First-principles data

* BaSr3Pu2N6 in C2/m: DFT (r2SCAN) formation enthalpy -1.07 eV per atom
* Al$_{4}$Eu in I4/mmm: DFT (r2SCAN) number of 5d electrons per europium atom in filled states 1.8, occupied Eu 5d band centre relative to E$_{F}$ -2.97 eV, number of 4f electrons per europium atom in filled states 6.8, occupied Eu 4f band centre relative to E$_{F}$ -0.61 eV, number of 3p electrons per aluminum atom in filled states 2.1, occupied Al 3p band centre relative to E$_{F}$ -3.45 eV
* Al$_{2}$BaGeS$_{6}$ in P1: r2SCAN with spin–orbit coupling valence-band spin splitting 9 meV, CB spin splitting 3 meV
* Cr$_{3}$Ca$_{8}$N$_{8}$ in C2/m: DFT (r2SCAN) Drude plasma energy ħΩ_p 0.97 eV, √⟨v_F²⟩ 1.45 ×10⁵ m/s, product of resistivity and mean free path 85.3 ×10⁻¹⁶ Ω m², plasma frequency along the direction where it is lowest 0.81 eV, Drude plasma energy (maximum over directions) 1.20 eV, electrical resistivity times electron mean free path (ρ·λ) for transport along the best axis 55.3 ×10⁻¹⁶ Ω m²
* InY$_{4}$Te$_{2}$ in Cmcm: r2SCAN+rVV10 number of 5s electrons per tellurium atom in filled states 1.6, occupied Te 5s band centre relative to E$_{F}$ -12.75 eV, number of 5p electrons per tellurium atom in filled states 4.4, occupied Te 5p band centre relative to E$_{F}$ -4.45 eV
* LuCr4Am3O12 in Pm: r2SCAN+U mean atomic volume 11.3 Å3/atom
* SrGeF in R$\bar{3}$m: DFT (r2SCAN) electron effective mass for density of states calculations 0.14 m0, N$_{C}$ (300 K) 1.4e+18 per cm³, CB1–CB2 separation 1.27 eV, effective mass of holes 1.1 m0, density of states effective mass of holes 2.8 m0, VB effective density of states at 300 K 1.2e+20 per cm³
* BiAu$_{5}$Pd$_{6}$ in Immm: DFT (r2SCAN) interband ε$_{2}$ at 0.5 eV 85, interband ε$_{2}$ at 0.75 eV 53, interband ε$_{2}$ at 1 eV 41, interband ε$_{2}$ at 1.25 eV 32, interband ε$_{2}$ at 1.5 eV 28, interband ε$_{2}$ at 2 eV 18